Computed values

Within DFT (r2SCAN), CRu2SiTh (space group Cmcm) is found to have a share of sunlight that a flat surface absorbs of 47 %, a plasmonic quality −ε1/ε2 at 800 nm of 0.00, a reflectance at 800 nm of 51 %, a transmittance of daylight through a film 10 nm thick of 23 % and a contrast of the reflectance between polarisations at 800 nm of 14 points.
Br3Cu2Tl (space group Cmcm) was studied in DFT (r2SCAN), where its magnetic moment equals 0.00 μB per atom.
Within HSE06+D3, AuAlS3 (space group Pmma) is found to have a calculated least direct gap of 1.04 eV, a calculated band gap with spin-orbit coupling of 1.00 eV, a density of 5.05 g/cm³ and an energy above competing phases of 157 meV/atom.
Within DFT (r2SCAN), Hg7O36Sr5Ti12 (space group Imm2) is found to have a magnetic moment of 0.00 μB per atom.
Ba6BiPb2 (space group I4mm) was studied in DFT (r2SCAN), where its largest atomic moment equals 0.10 μB, its magnetisation equals 0.03 T and its size of the spin polarisation at Fermi level equals 91 %.
Experiment gives Bi2O6Sr (P-31m) an optical gap of 2.0 eV (diffuse reflectance). Bi2O6Sr (space group P-31m) was studied in rev-vdW-DF2, where its calculated band gap equals 1.13 eV.
Within DD-r2SCANH with spin-orbit coupling, HgK2Te2 (space group I4/mmm) is found to have an excess of the least direct gap over the band gap by DD-r2SCANH of 0.28 eV.
Within r2SCAN+rVV10, GaNbO6Sr2 (space group R-3m) is found to have an electron effective mass of 0.92 electron masses.